Computed values

crystal, space group, functional, result
ScMg3Pd2, Pmc21, DFT-r2SCAN, N(E_F) 0.54 per eV per atom
K2CuCoCl6, P-1, r2SCAN+U, EFG V_zz (K) -0.47 ×10²¹ V/m²; η_Q(K) 0.05; magnitude of the K quadrupole coupling constant 0.680 MHz; highest K NQR frequency 0.340 MHz; EFG V_zz (Cu) -11.8 ×10²¹ V/m²; η_Q(Cu) 0.00
Zr8C3As2N3, P-3m1, DFT-r2SCAN, EFG V_zz (As) -3.34 ×10²¹ V/m²; η_Q(As) 0.00; magnitude of the As quadrupole coupling constant 25.1 MHz; highest As NQR frequency 12.5 MHz
Na2ZnGeBr6, R3, r2SCAN+rVV10, Zn 3d orbital occupancy per atom 10; occupied Zn 3d band centre relative to the VBM -6.45 eV; Ge 4s orbital occupancy per atom 1.9; occupied Ge 4s band centre relative to the VBM -5.67 eV; Ge 4p orbital occupancy per atom 1.7; Br 4p orbital occupancy per atom 5.5